DFT results

compound; case; theory; calculated E_gap (thin slab, incl. surface states, before reaction) [eV]; highest occupied level of the slab relative to the vacuum level before reaction [eV]; energy of the lowest unoccupied state of the initial slab, referenced to vacuum [eV]; calculated gap between the highest occupied and lowest unoccupied levels of the thin slab, surface states included, after the step and loss of any gaseous product [eV]; highest occupied energy level of the slab relative to vacuum after the reaction step and removal of any gaseous product [eV]; lowest unoccupied orbital energy ε_LUMO of the slab relative to E_vac (post-step, any volatile product removed) [eV]
low-cristobalite SiO2(101) carrying 4.9 single silanol (≡Si–OH) sites per nm²; "etch step (*O)SiCl3 + Cl2(g) → *OCl + SiCl4(g) (Cl2 breaking the last Si-O back bond; once the site has reacted with 2 HCl), cell area 1.63 nm²"; HSE06-D3(BJ)//r²SCAN+rVV10; 7.51; -8.90; -1.40; 5.57; -8.53; -2.96